Computed values

r2SCAN+SOC gives a neutral Sb-on-Ga antisite (site 3 of 3) in Ga6AsSb5 [C2] (36-atom cell, from the pure elements) (remark: doubtful: it includes the strain energy of another functional's geometry) a defect formation energy of 2.04 eV.
PBEsol gives Co5GeMn6 [Cmmm] a polycrystalline longitudinal sound velocity of 6.423 km s⁻¹, a transverse sound velocity vt of the polycrystalline aggregate of 3.550 km s⁻¹ and a ΘD (elastic) of 521.4 K.
PBEsol predicts that neutral gold on the magnesium site (next to 5 Au, 4 Mg and 4 Zr) in Au2Mg3Zr [Pmc21] (supercell size: 24 atoms) has an average nearest-neighbor outward relaxation at the defect site of -0.015 Å and a maximum host-atom displacement Δr_max of 0.169 Å.
PBEsol gives the (100) surface of Cu2InAlTe4 [I-4] (12.2 Å film) a surface energy σ of 0.57 J m⁻².
OFR2 predicts that the (110) surface plane of Cr2N2TiW [P4mm] (8.3 Å thick film) has a work function φ of 3.85 eV.
HISS predicts that the (010) surface plane of Ag2In [Pnma] (8.4 Å thick film) has a work function φ of 4.19 eV.
SCAN+rVV10 predicts that BiPb3Pt [P42/mnm] has a N(E) within ~0.4 eV of EF of 0.418 states/eV per atom.
r2SCAN predicts that Al8IrPt2Rh5 [Fmmm] has a N(E) within ~0.4 eV of EF of 0.283 states/eV per atom and a ΔH_mix relative to Rh3PtAl4 (Pmmm) and Ir3PtAl4 (Pmmm) of -3.170 meV/atom.
MACE-MPA-0 (machine-learned potential) gives AgAu6Ba2Zn [C2/m] (remark: doubtful) a stiffness matrix element C44 of 5.48 GPa, a ν_VRH of 0.420, a polycrystalline longitudinal sound velocity of 2.449 km s⁻¹, a transverse sound velocity vt of the polycrystalline aggregate of 0.909 km s⁻¹ and a ΘD (elastic) of 103.2 K.
r2SCAN gives a neutral palladium monovacancy in FePdPt6 [P4/mmm] (32-site supercell, all Δμ = 0 relative to the elemental phases) a defect formation energy of 1.04 eV.
PBEsol gives neutral hydrogen at an interstitial site in Ba2O6ScSn [Fm-3m] (30-site supercell, all Δμ = 0 relative to the elemental phases) a defect formation energy of -1.80 eV.
HSE06 predicts that the (11-20) surface plane of BaIn2Ir [R3m] (9.3 Å thick film) has a N(E) within ~0.2 eV of EF of 0.662 states/eV per atom.
TM predicts that a neutral Si vacancy (site 3 of 5) in Sn3Si5CGe7 [Cm] (48-atom cell) has a N(E) within ~0.4 eV of EF of 0.175 states/eV per atom.
r2SCAN predicts that germanium at the gallium position in chalcopyrite copper gallium telluride (on 1 of 8 sublattice sites) has a ΔE_sub of 1.49 eV.
AM05 gives the (101) surface plane of Mo2Ti3Zn [P4/mmm] (6.0 Å thick film) (remark: doubtful: the average over energy may be far from the value at the Fermi level itself, and can even change the other way) a N(E) within ~0.2 eV of EF of 1.150 states/eV per atom.
PBEsol gives a neutral iridium monovacancy in IrNi5 [Amm2] (36-atom simulation cell, Ni-rich chemical potentials) a defect formation energy of 1.71 eV.
HSE06 predicts that neutral tin on the lead site in PbRb4SnZn2 [Amm2] (32-site supercell, all Δμ = 0 relative to the elemental phases) (remark: doubtful: it includes the strain energy of another functional's geometry) has a defect formation energy of -0.14 eV.
HSE06 gives selenium at the tellurium position in Th3P4-type La3Te4 (on 1 of 16 sublattice sites) a N(E) within ~0.4 eV of EF of 0.625 states/eV per atom.
r2SCAN predicts that the (100) surface of Cd4HgS4Te [Imm2] (4.2 Å film) has an ionization potential of 5.54 eV.
PBEsol+SOC gives Gd2S3 [Pnma] a highest spin moment of any atom of 6.733 μ_B and a largest magnitude of the atomic orbital moment μL of 0.032 μ_B.
PBEsol predicts that a neutral H interstitial in InAlO3 [R3] (40-atom cell, from the pure elements) has a defect formation energy of 0.99 eV.
HSE06 predicts that antimony at the platinum position in a sheet of MnO8Pt3 (on 1 of 9 sublattice sites) has a net spin magnetic moment per cell of 10 μ_B.
r2SCAN predicts that the (100) surface of BaSiTe3 [P-1] (22.6 Å film) has an average nearest-neighbour interatomic distance of 2.704 Å, a distance between the top and bottom atomic planes of the slab of 20.68 Å and a separation of the closest pair of atoms of 2.464 Å.
r2SCAN predicts that mercury at the copper position in Cu2Rb2S4Ti [P42/mcm] (on 1 of 8 sublattice sites) has a ΔE_sub of 2.09 eV.
r2SCAN gives a neutral Cd-on-Hg antisite (site 1 of 3) in Cd3Hg3S5Te [P3m1] (36-atom cell) an average nearest-neighbor outward relaxation at the defect site of -0.020 Å and a maximum host-atom displacement Δr_max of 0.029 Å.
LDA gives AuNi6Zn5 [P2/m] a N(E) within ~0.4 eV of EF of 0.445 states/eV per atom.
LDA predicts that a neutral platinum monovacancy (next to 12 Pt) in MoPt3 [P4/mmm] (36-atom simulation cell, Mo-rich chemical potentials) (remark: doubtful: it includes the strain energy of another functional's geometry) has a defect formation energy of 1.48 eV.
r2SCAN predicts that the (010) surface plane of Ir5V [Cmmm] (11.4 Å thick film) has a N(E) within ~0.2 eV of EF of 0.851 states/eV per atom.
mBEEF gives Mg substituting for In (next to 4 In and 8 Zr) in Zr5In3 [Cmmm] (8.33% Mg) a N(E) within ~0.4 eV of EF of 0.901 states/eV per atom.
PBEsol gives BaGePd2 [P63/mmc] a N(E) within ~0.4 eV of EF of 0.560 states/eV per atom.
r2SCAN gives neutral zirconium on the titanium site (site 2 of 2) in ordered Zr0.5Ti0.5N [P-3m1] (supercell size: 48 atoms) a N(E) within ~0.4 eV of EF of 0.360 states/eV per atom.
r2SCAN+SOC gives neutral copper on the hafnium site (8-fold site) in Cu3Hf5 [P4/mmm] (32-atom simulation cell, Hf-rich chemical potentials) (remark: doubtful: it includes the strain energy of another functional's geometry) a defect formation energy of 0.97 eV.